Calculated properties

- silicon (100) surface in the 2×1 reconstruction with one fluorine atom bonded to each dimer atom, C atom (bonded to 3 H and Al; C-Al 1.97 Å; one of 2 alike) of intact adsorbed AlMe3, coverage = 0.85/nm2: PBEsol ΔSCF on r2SCAN+rVV10 geometries (remark: not checked against measurements; at best metastable, as a reacted form is lower) C 1s core-level shift (CLS) referenced to C coordinated by 3 H and Al in the free AlMe3 molecule -1.29 eV